Calculated properties

crystal; system; method; remark; enthalpy relative to the separated reactants at 298 K [kJ mol⁻¹]
reactant complex of the gas-phase ligand exchange Ru(Me-amd)2(CO)2 + AlH3 → RuH(Me-amd)(CO)2 + AlH2(Me-amd); "singlet; Me-amd: N,N'-dimethylacetamidinate"; ωB97M-V//ωB97X-D3(BJ); not checked against measurements; -123.8
intermediate along the protonolysis pathway NbBr₅(g) + N₂H₄(g) → Nb(NH₂NH)Br₄(g) + HBr(g); singlet spin state, no reacting bonds other than H–N (old) and Nb–N (new); PW6B95-D3(BJ)//ωB97X-D3(BJ); not checked against measurements; -35.5
the reactant complex of the gas-phase reaction HCl + Si(NH2)4 → NH3 + SiCl(NH2)3; "singlet; second reactant: a molecular model of an amino group; surface modeled: silicon nitride"; r2SCAN-D4//ωB97X-D3(BJ); not checked against measurements; -48.2
pre-reactive complex of the abstraction HfCl₄ + SiH₃ → HfCl₃ + SiH₃Cl in the gas phase; doublet state; r2SCAN-D4//ωB97X-D3(BJ); "not checked against measurements; strong spin-orbit coupling is left out"; -23.2
pre-reactive complex for gas-phase ligand exchange between MoCl₄ and Zn(C₂H₅)₂ to form Mo(C₂H₅)Cl₃ and Zn(C₂H₅)Cl; in the S = 1 spin state; ωB97M-V//ωB97X-D3(BJ); not checked against measurements; -34.9
reactant complex of the gas-phase ligand exchange MoOCl3 + SiH3N(CH3)2 → MoO(N(CH3)2)Cl2 + SiH3Cl; doublet state; PBE0-D3(BJ)//ωB97X-D3(BJ); not checked against measurements; -112.5
pre-reactive complex for gas-phase ligand exchange between Ta(CH₃)₃Cl₂ and AlH₃ to form TaH(CH₃)₂Cl₂ and AlH₂(CH₃); multiplicity: singlet; PW6B95-D3(BJ)//ωB97X-D3(BJ); not checked against measurements; -89.7
reactant complex (RC) of MoOF₄(g) + cyclo[NHSiH₂NHSiH₂](g) → MoO(NHSiH₂NHSiH₂F)F₃(g); "singlet; second reactant: a molecular model of a silazane ring of two Si; surface modeled: silicon nitride"; ωB97M-V//ωB97X-D3(BJ); "not checked against measurements; a structure keeps a stray imaginary mode"; -79.4